First-principles data

When the carbon-depositing step CH2C(C)O* → CH2CO* + C* on the (10-15) face of ruthenium is calculated with rev-vdW-DF2, the C-C distance in the transition state (breaking bond) is 2.34 Å, the magnitude of the transition state's imaginary frequency (rigid slab) is 266 cm-1, the net Bader charge on the adsorbate in the transition state is -1.04 e and the zero-point correction to the forward barrier is -0.09 eV.
When a shorted MIM capacitor with a wurtzite AlN(0001) layer and SrRuO3(001) electrodes (SrO termination) (8 cation monolayers, cubic SrRuO3 perovskite epitaxially strained to the film, atomically sharp interfaces, single domain) is calculated with PBEsol on r²SCAN+rVV10 geometries (remark: not checked against measurements; an electrode reconstructed; carriers spilled into the film in r2SCAN+rVV10, so barriers and fields reflect a pinned band edge, not the interface), the out-of-plane electric field in the film (negative if it opposes the polarization) is -26.5 MV/cm.
We ran HSE06 hybrid DFT on an O vacancy near the interface of monoclinic ZrO2(001) on amorphous SiO2 (5.9 Å into the monoclinic ZrO2 from interface 1, at a site bonded to 3 Zr) (remark: one site in one model; one charge is only metastable; this method missed its lab check) and found that its transition level above valence band of monoclinic ZrO2 (-1/-2) is 5.26 eV, its transition level below conduction band of monoclinic ZrO2 (-1/-2) is -0.06 eV, its transition level above valence band of amorphous SiO2 (-1/-2) is 5.82 eV and its transition level below conduction band of amorphous SiO2 (-1/-2) is 1.65 eV.
When a free-standing (101) film of 4 cation layers cut from rutile (P42/mnm) TiO2 (bare) is calculated with r²SCAN+rVV10 (remark: not checked against measurements), the surface energy (mean of both faces) is 1.43 J/m2 and the magnitude of the difference between its faces' vacuum levels is 0.00 eV.
We ran r²SCAN on r²SCAN+rVV10 geometries on a C atom (bonded to 2 H and 2 C; one of 2 alike) of intact adsorbed BuOH on Mo(110) with half a monolayer of O adsorbed at three-fold hollows in a (2×1) pattern (surface coverage 0.89 nm⁻²) (remark: the hole is probably overscreened in this small cell) and found that its Bader charge of C (with the core hole, counting its charge) is -1.08 e and its adsorbate's gain of Bader electrons with the core hole (which overstates the charge transfer) is 0.20.
We ran rev-vdW-DF2 on the band of the antisymmetric stretch of H bonded to two Si (one mode per cell) at the reacting site after the step SiH2Cl* → SiH* + HCl(g) (at two bonded surface atoms (Ge-SiH2Cl and Ge-H)) on otherwise H-covered Si(110) (1.3 nm² cell) (remark: the product may have lower forms) and found that its harmonic wavenumber is 1553 cm-1.
We ran HSE06-D3(BJ)//r²SCAN+rVV10 on the reaction OH* + AcOH → OAc* + H2O (AcOH = acetic acid) on amorphous MoO3 with 4.1 × 10¹⁴ OH/cm² (model of Mo native oxide) (in-plane cell area 1.46 nm²) (remark: not checked against measurements; one patch of a glass that a learned potential made) and found that its reaction energy (from the separated reactants to the adsorbed products) is -0.42 eV, its reaction energy (from the separated reactants to the separated products) is 0.06 eV and its desorption energy of the gaseous product is 0.48 eV.
When the band of the antisymmetric Si-Cl stretch of Cl bonded to Si (mixed with the skeletal bend at Si bonded to three Cl and O; the lower in wavenumber of 2 such; one mode per cell) at the reacting site after the step O-H* + SiCl4 → O-SiCl3* + HCl on amorphous SiO2 with 4.1 OH per nm² (1.5 nm² cell) is calculated with r²SCAN+rVV10 (remark: such values missed their lab check in r2SCAN+rVV10; one small patch, and a learned potential made the glass; the product may have lower forms), the harmonic wavenumber is 595 cm-1 and the harmonic wavenumber with D in place of H is 594 cm-1.
We ran RPBE//rev-vdW-DF2 on the reaction Ru(chd)(CO)2* → Ru(chd)(CO)* + CO* on Ru/Si-terminated CsCl-type RuSi(110) (chd: 1,3-cyclohexadiene) and found that its activation barrier from the adsorbed reactant is 0.11 eV.
We ran DFT (PBEsol) on wurtzite-type AlN with magnesium substituted on 8.33% and hafnium on 8.33% of the cation sites ((0001) monodomain film, in-plane biaxial strain +1%, a single quasi-random Al40Mg4Hf4N48 configuration) (remark: not checked against measurements) and found that its elastic constant C11 is 319 GPa, its elastic constant C12 is 127 GPa, its elastic constant C13 is 114 GPa, its elastic constant C33 is 250 GPa and its elastic constant C44 is 105 GPa.
We ran ωB97M-V/SMD//B3LYP-D4 with 12 explicit outer waters on aqueous [Zr(C2H5O2)(OH)3(H2O)] (octahedral, singlet, ligand bound by 1 alcohol O and 1 alcohol OH, protonated at coordinated alcohol O; ligand, in any protonation state: ethylene glycol) and found that its total intrinsic atomic orbital charge on the outer waters is -0.04 e.
We ran LAK + Boltzmann transport with a constant mean free path on TaCr2 in P63/mmc (r2SCAN lattice parameters and atomic positions) (remark: the same calculation in r2SCAN missed its lab check; the mean Hall coefficient's sign depends on the scattering that is assumed) and found that its ordinary weak-field Hall coefficient at 295 K (negative if electron-like) (field along a) is -0.357 ×10⁻¹⁰ m³/C, its ordinary weak-field Hall coefficient at 295 K (negative if electron-like) (field along c) is 0.077 ×10⁻¹⁰ m³/C and its ordinary weak-field Hall coefficient at 295 K (negative if electron-like) (averaged over directions) is -0.213 ×10⁻¹⁰ m³/C.
We ran r²SCAN + Landauer transport on Co substituting for Ru at the Σ3 (111)[1-10] symmetric tilt grain boundary in CsCl-type RuAl (areal solute density 1.62 atoms/nm²) (remark: this method missed its lab check on pure metals' clean boundaries; the functionals differ widely on the added resistance; what a magnetic solute adds depends strongly on the functional; the functionals differ on the solute's moment; may not be converged) and found that its specific resistance added to the clean boundary's is 0.11 fΩ m², its specific resistance is 1.61 fΩ m², its mean electron reflection probability is 69.2 % and its Landauer conductance per area is 0.4286 ×10¹⁵ S/m².
We ran r²SCAN+rVV10//rev-vdW-DF2 on AlH(CH3)2F adsorbed on Al-terminated Al3Ti(110) (remark: the same calculation in rev-vdW-DF2 missed its lab check) and found that its formation energy (against Al(s), CH4(g), HF(g) and H2(g)) is -1.58 eV.
We ran RPBE at r²SCAN's lattice on the C self-interstitial next to a C-on-Si antisite in 4H-SiC (4H polytype, charge +2, Cs symmetry, local vibrational mode: the 3rd highest of 5) and found that its harmonic wavenumber is 1148 cm-1.
We ran ωB97X-D3(BJ) on gaseous InMe(NHtBu)⁺ (singlet, cation of: (tert-butylamido)(methyl)indium) and found that its zero-point energy is 4.748 eV.